DFT results

HSE06-D3(BJ)//r²SCAN+rVV10 run on a-TiO2 with a surface OH coverage of 4.1 per nm², reaction [C4H9S]* + Hf(NMe2)4 → NMe2* + [C4H9S]Hf(NMe2)3 (Hf(NMe2)4 = tetrakis(dimethylamido)hafnium) at a full inhibitor layer of butanethiol (bound by BuSH + OH* → C4H9S* + H2O; 2.7 per nm²), 1.46 nm² cell (remark: not checked against measurements; one patch of a glass that a learned potential made) finished: E(separated products) − E(separated reactants) = 0.25 eV
optB88-vdW//r²SCAN+rVV10 run on bare Ru(0001), reaction Ti(NMe2)4 → Ti(NMe2)3* + NMe2* (Ti(NMe2)4 = tetrakis(dimethylamido)titanium) at a full inhibitor layer of aniline (bound by aniline → C6H6N* + ½ H2; 1.9 per nm²), 1.57 nm² cell (remark: not checked against measurements) finished: reaction energy to the adsorbed products, relative to the separated reactants = -0.50 eV